LiPd2Ga (space group I4/mmm) by DFT (r2SCAN) → energy relative to competing phases -63 meV/atom, density of states at the Fermi energy 0.22 per eV per atom
RuVO4 (space group Pc) by DFT (r2SCAN) → energy relative to competing phases -17 meV/atom, density of states at the Fermi energy 0.13 per eV per atom
Mg₅Al₆O₁₄ (space group P-1, No. 2) by DFT (r2SCAN) → energy relative to competing phases 68 meV/atom, atomization energy per atom 5.94 eV atom⁻¹
Ca2TiNbO6 (space group P21/c) by r2SCAN+rVV10 → energy relative to competing phases 11 meV/atom, atomization energy per atom 6.65 eV atom⁻¹
LaY3Rh3PtSbTe3 (space group R3m) by r2SCAN+rVV10 → energy relative to competing phases 40 meV/atom, atomization energy per atom 5.52 eV atom⁻¹
CsSbTe₄ (space group P-1, No. 2) by r2SCAN+rVV10 → energy relative to competing phases 60 meV/atom
Cs₄Fe₃AuAl₃H₁₈ (space group R3, No. 146) by r2SCAN+rVV10 (remark: with spin-orbit coupling) → energy relative to competing phases 32 meV/atom
CuGaGe2P4 (space group P-42m) by r2SCAN+rVV10 → energy relative to competing phases 18 meV/atom